- VSnS4 (P2/m): HSEsol theoretical band gap 0.00 eV
- rhombohedral LuAl3O6 (R3): SevenNet-l3i5 (machine-learned potential) energy of formation -3.12 eV per atom